{"compound": "B19 MoRh", "space_group": "Pmma", "system": "+2.4% uniaxial strain along [010]", "method": "r2SCAN", "remark": "without LO-TO splitting", "highest zone-center phonon frequency [cm-1]": 216}
{"compound": "Ga₃PdIr₂", "space_group": "P4/mmm", "system": "[100]–[001] shear strain: +1.5%", "method": "MACE-MPA-0 (machine-learned potential)", "remark": "without LO-TO splitting", "highest zone-center phonon frequency [cm-1]": 208}
{"compound": "RhPdYMg", "space_group": "F4̄3m", "method": "SevenNet-l3i5 (machine-learned potential)", "remark": "without LO-TO splitting", "highest zone-center phonon frequency [cm-1]": 226}
{"compound": "Zn₂Ni₂NbTi", "space_group": "P3̄m1", "method": "PBEsol", "remark": "without LO-TO splitting", "highest zone-center phonon frequency [cm-1]": 319}
{"compound": "Zn₂AgPt", "space_group": "Fm3̄m", "method": "PBEsol", "remark": "without LO-TO splitting", "highest zone-center phonon frequency [cm-1]": 176}
{"compound": "Zn₅Cd₂Te₇", "space_group": "R3m", "method": "Stillinger-Weber (force field)", "remark": "without LO-TO splitting", "highest zone-center phonon frequency [cm-1]": 273}
{"compound": "CdBe₃Te₄", "space_group": "P4̄3m", "system": "at the lattice parameters of Be₃ZnTe₄", "method": "GFN1-xTB (tight binding)", "remark": "without LO-TO splitting", "highest zone-center phonon frequency [cm-1]": 652}
{"compound": "BiLiNa₃Cs₂As", "space_group": "Pm", "method": "PET-OMat-S (machine-learned potential)", "remark": "without LO-TO splitting", "highest zone-center phonon frequency [cm-1]": 258}
{"compound": "AgYSSe", "space_group": "Cmm2", "method": "r2SCAN", "remark": "without LO-TO splitting", "highest zone-center phonon frequency [cm-1]": 296}
{"compound": "SnAl₅", "space_group": "Cmmm", "method": "r2SCAN", "remark": "without LO-TO splitting", "highest zone-center phonon frequency [cm-1]": 307}
{"compound": "PbRbSbCl₆", "space_group": "P312", "method": "PBEsol", "remark": "without LO-TO splitting", "highest zone-center phonon frequency [cm-1]": 240}
{"compound": "CuRh₂V", "space_group": "Ama2", "method": "PBEsol", "remark": "without LO-TO splitting", "highest zone-center phonon frequency [cm-1]": 281}